Computed values

## Rb2Au2Se3S (#38)
DFT (PBEsol) results
remark: without LO-TO splitting
highest zone-center phonon: 309 cm-1

## chalcopyrite magnesium silicon arsenide
PET-OMAD-S (machine-learned potential) results
remark: without LO-TO splitting
highest zone-center phonon: 385 cm-1

## Ba2YAuO6 (#225)
PET-MAD-S 1.6+D3(BJ) (machine-learned potential) results
remark: without LO-TO splitting
highest zone-center phonon: 696 cm-1

## H3SBr (#160), ε_[1-100] = -1.5%, uniaxial
r2SCAN+D3(BJ) results
remark: doubtful: it relaxed to a cell whose proportions differ from the given one's by over 8%; without LO-TO splitting
highest zone-center phonon: 2161 cm-1

## Rb2HfCl2I4 (C2/m), +0.5% uniaxial strain along [100]
HSEsol results
remark: without LO-TO splitting
highest zone-center phonon: 298 cm-1

## pyrite-type magnesium peroxide, ε_[001] = -1.5%, uniaxial
DFT (PBEsol) results
remark: without LO-TO splitting
highest zone-center phonon: 908 cm-1

## cesium hexafluoroosmate(V) (#166), sheared by +3.6% between the [1-100] and [11-20] axes
HSE06 hybrid DFT results
remark: without LO-TO splitting
highest zone-center phonon: 693 cm-1

## NaPSe3 (#12)
PET-OMat-S (machine-learned potential) results
remark: without LO-TO splitting
highest zone-center phonon: 464 cm-1

## platinum silicide (#129)
HSE06 hybrid DFT results
remark: without LO-TO splitting
highest zone-center phonon: 405 cm-1

## CdGa4Bi4Te (#160), (11-20) plane strained biaxially by -1.5%
r2SCAN meta-GGA results
remark: without LO-TO splitting
highest zone-center phonon: 199 cm-1

## CdSbO2I (#11)
HSE06 hybrid DFT results
remark: without LO-TO splitting
highest zone-center phonon: 576 cm-1

## W4Mo (#69), ε_[010] = +1.6%, uniaxial
DFT (PBEsol) results
remark: without LO-TO splitting
highest zone-center phonon: 240 cm-1